Calculated properties

| crystal | case | functional | remark | E$_{vac}$ − E$_{CBM}$ [eV] |
|---|---|---|---|---|
| Se$_2$W | isolated sheet, bilayer, 180° twist, Se above a hollow site | rev-vdW-DF2 | - | 3.84 |
| MoTe$_2$ | isolated sheet, bilayer, 180° twist, Te above a hollow site | DFT (PBEsol) | - | 2.87 |
| STeW | isolated sheet, bilayer, parallel stacking, S over W | PBE+D3(BJ) | doubtful | 3.01 |
| SbScTe$_3$ | isolated sheet, bilayer, parallel stacking, Te over Sb | DFT-LDA | doubtful | 3.50 |
| GaSe | isolated sheet, bilayer, one layer rotated by 180°, Se directly above Se | rev-vdW-DF2 | - | 4.28 |
| BiScSe$_2$Te | isolated sheet, 2L, θ = 180°, Te aligned over a subsurface Se atom | r2SCAN meta-GGA | doubtful | 6.47 |
| BeCSSi | isolated sheet, bilayer, parallel stacking, S over Be | PBE+D3(BJ) | doubtful | 4.73 |
| ordered In$_{0.5}$Ga$_{0.5}$Se$_{0.5}$Te$_{0.5}$ | isolated sheet | PBE+D3(BJ) | doubtful | 4.17 |
| PtSe$_2$ | isolated sheet | DFT-LDA | - | 4.55 |
| S$_2$W | isolated sheet, bilayer, one layer rotated by 180°, S directly above W | SCAN | - | 3.97 |
| HfSTe | isolated sheet, bilayer, parallel stacking, S over Hf | DFT (PBE) | doubtful | 4.68 |
| MoSSe | isolated sheet, 2L, θ = 0°, Se-over-hollow registry | DFT (PBEsol) | doubtful | 4.98 |